SiH2CH3(ads) → SiHCH3(ads) + H(ads) on NiSi(111) with mixed Ni/Si termination was studied in harmonic transition-state theory on optB88-vdW//rev-vdW-DF2 (remark: the same calculation in rev-vdW-DF2 missed its lab check on barriers), where its log10 kf(200 °C) in s⁻¹ equals 7.3, its log10 kf(300 °C) in s⁻¹ equals 8.2, its log10 kf(400 °C) in s⁻¹ equals 8.9 and its lg(k_rev/s⁻¹) at 300 °C, site-normalised, unit coverages equals 5.1.
A pair made of substitutional Al and substitutional Au in elemental silicon (net spin 2 μB at charge 0 and 1 μB at charge -1) was studied in r²SCAN (remark: the spin is unsure), where its configuration coordinate displacement ΔQ for the 0/-1 transition equals 2.10 amu^½ Å and its largest atomic displacement between the 0 and -1 charge states equals 0.11 Å.
Al2O3 in R-3c (corundum-type structure, in uniaxial strain normal to (10-10), lateral lattice held) was studied in r²SCAN, where its frequency of the softest non-translational phonon mode in a small supercell under 12% tensile strain (negative values denote imaginary modes) equals 4.75 THz.
Within ωB97M-V//ωB97X-D3(BJ), gaseous IrCl(NH2)⁻ (triplet, anion of: amidochloroiridium) (remark: the singlet is spin-contaminated, so the true gap may differ much) is found to have a singlet–triplet electronic energy gap (ES − ET) of 0.24 eV.
the gas-phase reaction BiI3 → BiI2 + I was studied in a collision-limit estimate on CCSD(T)//PBE0-D3(BJ) (remark: not checked against measurements), where its log10(k∞,max/s⁻¹) at 200 °C equals -2.9, its log10(k∞,max/s⁻¹) at 300 °C equals 0.6 and its log10(k∞,max/s⁻¹) at 400 °C equals 3.1.
Within rev-vdW-DF2//r2SCAN+rVV10, the reaction HfCp(NMe2)3 → C11H22HfN3* + H* (by C-H scission; HfCp(NMe2)3 = (cyclopentadienyl)tris(dimethylamido)hafnium) at a full inhibitor layer of 2,2,6,6-tetramethyl-3,5-heptanedione (enol) (bound by Hthd → C11H19O2* + ½ H2; 1.3 per nm²) on clean Cu(111) (1.48 nm² cell) (remark: not checked against measurements; the inhibitors move aside, over an unknown barrier) is found to have a transition-state energy relative to the separated reactants of 0.32 eV, a reaction barrier from the adsorbed state of 1.10 eV and a ΔE‡ shift of the TS level by the inhibitor (inhibited − uninhibited, best site on each) of 0.66 eV.
Sn substituting for Ru at the Σ3 (112)[1-10] symmetric tilt grain boundary in CsCl-type RuAl (1.15 solute atoms per nm²) was studied in RPBE (remark: not checked against measurements), where its ΔE_seg, most stable site, referenced to the like site in bulk RuAl (negative for binding) equals -0.62 eV.
gaseous SbF2Br (name: bromodifluoroantimony) was studied in ωB97M-V without VV10//ωB97X-D3(BJ), where its dipole moment μ equals 3.20 D.
AlMe2Cl adsorbed on GaN(10-10), with one F on each top Ga and one H on each top N (coverage 1.01 per nm², intact) was studied in rev-vdW-DF2//r2SCAN+rVV10 (remark: not checked against measurements; counts from the monomer, though the vapour can be largely dimers; at best metastable, as a reacted form is lower in r2SCAN+rVV10), where its E_ads (negative for stable adsorption) equals -1.16 eV.
Within HSE06 ΔSCF on r2SCAN geometries, an O atom (neighbours Ga at 1.89 Å (which has 4 O), Ga at 1.98 Å (4 O), Ga at 1.98 Å (4 O), In at 2.57 Å (5 O); 2.51 Å from the defect) at an O vacancy (charge +2; the missing O was bonded to 2 In and 1 Ga; nearest metals Ga at 2.2 Å, In at 2.5 Å, In at 2.6 Å, Ga at 3.1 Å and In at 3.4 Å) in amorphous 1:4:1 indium-gallium-zinc oxide (remark: not checked against measurements; a learned potential made the glass; without the cell's charged background, about 0.2 eV higher per unit of positive charge) is found to have a ΔEB(O 1s) with respect to the pristine-film O average of 1.28 eV.
polar orthorhombic (Pca21) ZrO2 with Er on 6.25% of the cation sites and compensating vacancies on 1.56% of the O sites ((001) film at -2% biaxial strain, one quasi-random Zr30Er2O63 cell, single domain, axis 1 the long one and 3 along the polarization as counted from fluorite) was studied in r2SCAN+rVV10 (remark: not checked against measurements), where its stiffness matrix element C11 equals 421 GPa, its stiffness matrix element C22 equals 380 GPa, its stiffness matrix element C33 equals 401 GPa, its stiffness matrix element C23 equals 144 GPa, its stiffness matrix element C13 equals 138 GPa and its stiffness matrix element C12 equals 196 GPa.
cleavage of the In(SiH3)2–SiH3 bond in gas-phase In(SiH3)3 was studied in r2SCAN-D4//ωB97X-D3(BJ) (remark: not checked against measurements), where its BDE at 0 K equals 2.40 eV.